First-principles data

r²SCAN+rVV10 gives Ti₈O₁₃ (R3̄) a ρ_calc of 4.11 g/cm^3, a decomposition energy (negative if stable) of 51 meV per atom and a cohesive energy Ec of 6.87 eV per atom.

r²SCAN+D4 gives Sb2AsSe (Cm) a ρ_calc of 6.31 g/cm^3, a decomposition energy (negative if stable) of 122 meV per atom and a total DOS at the Fermi energy of 0.32 per eV per atom.

r2SCAN meta-GGA predicts that SrAl₂O₄ (P2₁/c) has a ρ_calc of 3.60 g/cm^3, a decomposition energy (negative if stable) of -9 meV per atom and a cohesive energy Ec of 6.23 eV per atom.

r2SCAN meta-GGA predicts that Mg2ZnS3 (Cmc21) has a ρ_calc of 2.69 g/cm^3, a decomposition energy (negative if stable) of 24 meV per atom and a cohesive energy Ec of 3.71 eV per atom.

r²SCAN+rVV10 predicts that Be (P6₃/mmc) has a ρ_calc of 1.90 g/cm^3, a cohesive energy Ec of 3.89 eV per atom and a total DOS at the Fermi energy of 0.056 per eV per atom. Measurements on it find a density of 1.848 g/cm³ (α, hexagonal, 293 K) and a cohesive energy of 314 kJ/mol, or 3.25 eV per atom (sublimation enthalpy to gas).

r²SCAN+rVV10 predicts that PdIn₃₂As₇P₂₄ (Cm) has a ρ_calc of 5.02 g/cm^3, a decomposition energy (negative if stable) of 46 meV per atom, a cohesive energy Ec of 3.37 eV per atom and a total DOS at the Fermi energy of 0.12 per eV per atom.

r2SCAN meta-GGA predicts that LiSrSb (Pnma) has a ρ_calc of 4.35 g/cm^3, a decomposition energy (negative if stable) of -79 meV per atom and a cohesive energy Ec of 3.11 eV per atom.

r2SCAN meta-GGA predicts that Co₃Pt₇ (C2/m) has a ρ_calc of 17.98 g/cm^3, a decomposition energy (negative if stable) of 24 meV per atom, a cohesive energy Ec of 5.52 eV per atom and a total DOS at the Fermi energy of 0.84 per eV per atom.

r2SCAN meta-GGA gives Cu₈Hg₃Ge₄OsTe₈S₈ (Imm2) a ρ_calc of 6.28 g/cm^3, a decomposition energy (negative if stable) of 138 meV per atom, a cohesive energy Ec of 3.21 eV per atom and a total DOS at the Fermi energy of 0.14 per eV per atom.

r²SCAN+rVV10 predicts that Cu₂MgSiSe₄ (I4̄2m) has a ρ_calc of 4.75 g/cm^3, a decomposition energy (negative if stable) of 22 meV per atom and a cohesive energy Ec of 3.84 eV per atom. Experimentally, Cu2MgSiSe4 (phase not stated) has a density of 4.676 g/cm³ (single crystal, orthorhombic, calculated from X-ray cell).

r2SCAN meta-GGA gives SrGe₂ (Pnma) a ρ_calc of 4.76 g/cm^3, a decomposition energy (negative if stable) of 16 meV per atom and a cohesive energy Ec of 3.74 eV per atom.

r²SCAN+rVV10 predicts that LaPdSb (P63/mmc) has a ρ_calc of 8.07 g/cm^3, a decomposition energy (negative if stable) of -60 meV per atom, a cohesive energy Ec of 5.09 eV per atom and a total DOS at the Fermi energy of 0.18 per eV per atom.